DFT results

single missing O atom in a stack of amorphous HfO$_{2}$ between two TiN(001) electrodes with 5.2 further O atoms per nm², d = 2.1 Å from the electrode's outermost plane, interface 2, 2 Hf + 1 Ti coordination, 8.6×10¹³ cm^-2; r2SCAN meta-GGA (remark: one site in one model; includes another atom's leaving its site; includes a wider rearrangement of the stack; not checked against measurements); formation energy at the metal gate Fermi level, chemical potential from O$_{2}$ molecules: 4.70 eV; scavenging energy of this site's O into the electrode onto an inner N site, the displaced N moving towards or into the interface (negative if favorable): 5.18 eV; ΔE for O transfer from this site to the nearest interface (negative = exothermic): 3.02 eV
F in place of O in a stack of (010) monoclinic ZrO$_{2}$ between (001) TiN electrodes, d = 2.0 Å from the electrode's outermost plane, interface 1, 1 Ti + 2 Zr coordination, 9.2×10¹³ cm^-2; HSE06 hybrid DFT (remark: one site in one model; not checked against measurements); E^f at E$_{F}$ of the metal electrode, vs. F$_{2}$ and O$_{2}$ molecules: 0.61 eV